HSE06 gives C on N's site next to Mg on Al's site in wurtzite AlN (space group P63mc) (charge -1, spin 1/2, about C3v symmetry, nucleus: Al with 4 N at 1.86 to 1.91 Å, 4.92 Å from the atom with the most spin, mean of 3 alike) (remark: the isotropic part lacks core polarization) a principal ²⁷Al hyperfine coupling of smallest magnitude of 1.19 MHz, an aluminum-27 A-tensor principal value ranked second by magnitude of 1.40 MHz and a principal ²⁷Al hyperfine coupling of largest magnitude of 2.67 MHz.